Simulation summary

crystal; space group; case; theory; result
Cd6S2SeTe3; Cm; -1% biaxial strain in the (001) plane; Stillinger-Weber (force field); volume per atom 29.3 Å³/atom
Pb3CuSe2Te2; Pm, monoclinic; -; GGA-PBEsol; ΔHf -0.24 eV atom⁻¹